Calculations on a neutral magnesium-site vacancy (V_Mg) (6-fold site) in Mg3ZnSn2O8 (Imm2) (28-atom cell) with r²SCAN yield a net spin moment of the cell of 2 μB and a largest spin moment on one atom of 0.472 μB.
With r²SCAN, we obtain for Au2AgAlTe4 (I-42m) a lattice constant a of 6.225 Å and a lattice constant c of 12.52 Å.
With r²SCAN+D3(BJ), we obtain for a neutral nitrogen-site vacancy (V_N) (site 4 of 4) in Y3Sc5N8 (P2/m) (32-atom cell, from the pure elements) a formation energy of 4.00 eV.
Calculations on the (110) surface of Zr4CN3 (P4/mmm) (9.2 Å film) with rVV10 (remark: doubtful: it includes the strain energy of another functional's geometry) yield a surface energy of 1.68 J/m².
Calculations on a neutral iron-site vacancy (V_Fe) (next to 8 Fe) in Fe5GaGe2 (I4/mmm) (32-atom cell, from the pure elements) with PET-OMat-S (machine-learned potential) yield a formation energy of 1.62 eV.
With MACE-MPA-0 (machine-learned potential), we obtain for MnReAl (I4mm) a volume of 13.0 Å³ per atom.
Calculations on the (110) surface of LiZrPtGa (F-43m) (8.9 Å film) with GGA-PBEsol yield a work function of 3.24 eV.
With r²SCAN, we obtain for a neutral Al vacancy (next to 10 Al) in LaRhAl11 (P-1) (26-atom cell, from the pure elements) a formation energy of 0.24 eV.